{"formula": "HfScZn4", "sg": "P6_3mc, hexagonal", "xc": "r2SCAN+SOC", "electronic DOS in a window of about ±0.4 eV centered on the Fermi energy [states/eV per atom]": 0.802}
{"formula": "Mn4MoTi", "sg": "F-43m, cubic", "xc": "DFT (PBEsol)", "remark": "without LO-TO splitting", "highest-frequency Γ mode without LO–TO splitting [cm-1]": 372}
{"formula": "CuV2O6 (copper metavanadate)", "sg": "P-1, triclinic", "case": "uniaxially strained by +1% along [001]", "xc": "HSE06 hybrid DFT", "calculated band gap [eV]": 3.52}
{"formula": "AsInS2", "sg": "R3m", "xc": "LAK", "electron effective mass [m₀]": 0.43}
{"formula": "N-Nb2O5", "sg": "C2/m", "case": "+3% biaxial strain in the (100) plane, other dimensions held", "xc": "DFT (PBEsol)", "electron effective mass [m₀]": 0.68, "measured": "Nb2O5 (α): electron mass 4 m_e (oxygen-deficient, n-type, Seebeck effect)"}
{"formula": "Cu2Ta", "sg": "I4/mmm, tetragonal", "xc": "HSE06 hybrid DFT", "electronic DOS in a window of about ±0.2 eV centered on the Fermi energy [states/eV per atom]": 0.664, "Fermi-surface average of vF [10⁵ m/s]": 6.192}
{"formula": "GdPdSn", "sg": "P-62m", "xc": "HSE06 hybrid DFT", "single-crystal elastic constant C13 [GPa]": 77.34, "single-crystal elastic constant C33 [GPa]": 136.9, "single-crystal elastic constant C44 [GPa]": 58.89, "largest atomic spin magnetic moment [μ_B]": 7.132, "Poisson's ratio (Voigt–Reuss–Hill average)": 0.286, "aggregate compressional wave velocity VP [km s⁻¹]": 4.137}
{"formula": "HfS6SnV", "sg": "P312, trigonal", "xc": "vdW-DF-C09", "formation energy [eV per atom]": -1.12}
{"formula": "C10H10Fe", "sg": "P21/c", "case": "at 4 GPa", "xc": "HSE06+D3", "V/N [Å3/atom]": 7.5}
{"formula": "Pt3S5Se5Ti2", "sg": "P3m1, trigonal", "xc": "MS-B86bl", "calculated band gap [eV]": 0.00}
{"formula": "MnMoO4 (manganese molybdate)", "sg": "C2/c, monoclinic", "xc": "r2SCAN+rVV10", "remark": "not the ground state", "largest atomic spin magnetic moment [μ_B]": 4.446}
{"formula": "CLiNO", "sg": "R3m, rhombohedral", "xc": "DFT (PBEsol)", "static k value": 7.9}
{"formula": "Cr2NiO6Sn", "sg": "R3, rhombohedral", "xc": "r2SCAN meta-GGA", "V/N [Å3/atom]": 10.4}
{"formula": "GeNbW", "sg": "P4/nmm, tetragonal", "case": "fixed ZrWGe cell", "xc": "mBEEF", "electronic DOS in a window of about ±0.2 eV centered on the Fermi energy [states/eV per atom]": 0.638}
{"formula": "Cu2DySi2", "sg": "I4/mmm, tetragonal", "case": "uniaxially strained by -1% along [001]", "xc": "DFT (PBEsol)", "V/N [Å3/atom]": 15.2}
{"formula": "Cd3Hg5S7Se", "sg": "P3m1, trigonal", "xc": "r2SCAN meta-GGA", "remark": "doubtful", "formation energy [eV per atom]": -0.42}